DFT results

Calculations on Hf₄Si₂CP [P3̄m1, #164] with HSE yield a C33 of 247.7 GPa, a C44 of 131.3 GPa, a VRH Poisson's ratio of 0.307, a polycrystalline longitudinal elastic wave velocity vl of 4.975 km s⁻¹, a transverse sound velocity vt of the polycrystalline aggregate of 2.625 km s⁻¹ and a ΘD (elastic) of 341.0 K.
Calculations on Ag₂ScNaCl₆ [R3, #146] with GGA-PBEsol yield a C33 of 42.46 GPa, a C44 of 9.09 GPa, a VRH Poisson's ratio of 0.391, a polycrystalline longitudinal elastic wave velocity vl of 3.583 km s⁻¹, a transverse sound velocity vt of the polycrystalline aggregate of 1.517 km s⁻¹ and a ΘD (elastic) of 179.2 K.